Simulation summary

Within BLYP+D3, Sb substituting for Se (next to 1 Cd, 1 Mg and 2 Zn) in MgCdZn2Se4 in Cm (1 in 16) (remark: doubtful: it includes the strain energy of another functional's geometry) is found to have a substitution energy of 2.81 eV.

A (10-10)-oriented slab of Sr2Ag6Sn (roughly 10 angstroms thick, using the ordered phase's crystallographic axes, outermost silver atoms replaced by lithium) was studied in GGA-PBEsol, where its mean distance to the nearest neighbour equals 2.774 Å, its height between the outermost atoms equals 8.456 Å and its distance from a replaced site to the nearest atom of the rest of the film equals 2.548 Å.